formula & case & theory & remark & mean length of the stretching bonds [Å] \\
\hline
α-cristobalite SiO2(101) with 4.9 single silanols per nm² & band of the Hf-O stretch of O bonded to Hf and In (mixed with the bend of OH bonded to Si; one mode per cell) at the reacting site after the step In-O-H* + HfCl4 → In-O-HfCl3* + HCl (earlier: InMe3 binds at O-H and loses Me as CH4, then H2O replaces the grafted group's Me with OH, releasing CH4 (twice)), 1.6 nm² cell & rev-vdW-DF2 & the product may have lower forms & 1.874 \\